Simulation summary

Si-I, substitutional B impurity (BSi), Td configuration in charge state -1 | r2SCAN meta-GGA | mean distance from B to 4 Si neighbours (for the defect's B, 64-site cell, one k-point) 2.095 Å | net spin moment 0 μB